Simulation summary

Q: What does PBEsol on r2SCAN geometries give for Na_i in amorphous WO3 (Fermi level at the middle of the band gap) (remark: not checked against measurements; a learned potential made the glass)?
A: The most stable charge state is 1 e.

Task: estimate the HSE06//r2SCAN+rVV10 result for hydroxylated α-Al2O3(0001) (15.3 nm⁻² bridging OH) with 15.3 nm⁻² of the OH exchanged for Cl (1.37 nm^2 surface supercell) (remark: a rebuilt layer, which a real surface needn't reach).
Answer: shift of the vacuum level from the unmodified surface, relative to the potential deep in the slab 2.61 eV